Computed values

Ag2Au3In (space group Cmmm) by r2SCAN meta-GGA => elastic constant (C11) 139 GPa, elastic constant (C12) 91.9 GPa, elastic constant (C13) 114 GPa, elastic constant (C22) 138 GPa, elastic constant (C23) 113 GPa, elastic constant (C33) 129 GPa
Mg4In5Ga (space group P-1) by r2SCAN meta-GGA => elastic constant (C24) 0.3 GPa, elastic constant (C25) -1.5 GPa, elastic constant (C26) -0.3 GPa, elastic constant (C34) 0.1 GPa, elastic constant (C35) 3.7 GPa, elastic constant (C36) -0.9 GPa
MnFe5Co6 (space group Immm) by r2SCAN meta-GGA => elastic constant (C44) 154 GPa, elastic constant (C55) 90.4 GPa, elastic constant (C66) 153 GPa
Sc4PdAu3 (space group Pmmm) by r2SCAN meta-GGA => elastic constant (C44) 27.9 GPa, elastic constant (C55) 49.1 GPa, elastic constant (C66) 49.6 GPa
Cu2ZnTeO6 (space group C2/c) by r2SCAN meta-GGA => elastic constant (C46) -1.2 GPa
SrLaCu2Sb2 (space group P-3m1) by r2SCAN+rVV10 => elastic constant (C11) 141 GPa, elastic constant (C12) 48.2 GPa, elastic constant (C13) 37.1 GPa, elastic constant (C33) 89.4 GPa, elastic constant (C44) 40.2 GPa, elastic constant (C14) 3.8 GPa
EuMn2P2 (space group P-3m1) by r2SCAN meta-GGA => elastic constant (C11) 122 GPa, elastic constant (C12) 32.2 GPa, elastic constant (C13) 27.4 GPa, elastic constant (C33) 129 GPa, elastic constant (C44) 57.1 GPa, elastic constant (C14) 10.6 GPa
Sc2MgZr5 (space group Amm2) by r2SCAN meta-GGA => elastic constant (C11) 122 GPa, elastic constant (C12) 51.1 GPa, elastic constant (C13) 44.7 GPa, elastic constant (C22) 126 GPa, elastic constant (C23) 54.5 GPa, elastic constant (C33) 128 GPa
Ca2AuP (space group P2_1/m) by r2SCAN meta-GGA => elastic constant (C44) 45.5 GPa, elastic constant (C55) 29.7 GPa, elastic constant (C66) 38.3 GPa, elastic constant (C15) 11.8 GPa, elastic constant (C25) -2.8 GPa, elastic constant (C35) -8.7 GPa
ScRhGa (space group P-62m) by r2SCAN meta-GGA => elastic constant (C11) 169 GPa, elastic constant (C12) 130 GPa, elastic constant (C13) 121 GPa, elastic constant (C33) 131 GPa, elastic constant (C44) 49.8 GPa
Ta3SnB2 (space group P63/mmc) by r2SCAN meta-GGA => elastic constant (C11) 318 GPa, elastic constant (C12) 99.7 GPa, elastic constant (C13) 152 GPa, elastic constant (C33) 324 GPa, elastic constant (C44) 142 GPa
C11H11ClO3 (space group P21) by r2SCAN+rVV10 => elastic constant (C11) 13.4 GPa, elastic constant (C12) 8.0 GPa, elastic constant (C13) 7.1 GPa, elastic constant (C22) 15.9 GPa, elastic constant (C23) 7.1 GPa, elastic constant (C33) 28.6 GPa
Sc4Mg5Ag (space group P4/mmm) by r2SCAN meta-GGA => elastic constant (C11) 71.1 GPa, elastic constant (C12) 43.9 GPa, elastic constant (C13) 47.8 GPa, elastic constant (C33) 64.1 GPa, elastic constant (C44) 54.1 GPa, elastic constant (C66) 53.1 GPa
pyrite-type SiP2 (space group Pa-3) by r2SCAN meta-GGA => elastic constant (C11) 216 GPa, elastic constant (C12) 72.0 GPa, elastic constant (C44) 103 GPa
Ba2BiScO6 (space group Fm-3m) by r2SCAN meta-GGA => elastic constant (C11) 259 GPa, elastic constant (C12) 77.1 GPa, elastic constant (C44) 86.9 GPa
NaBaPdH3 (space group P6_3/mmc) by r2SCAN meta-GGA => elastic constant (C11) 75.6 GPa, elastic constant (C12) 25.2 GPa, elastic constant (C13) 15.5 GPa, elastic constant (C33) 81.8 GPa, elastic constant (C44) 4.2 GPa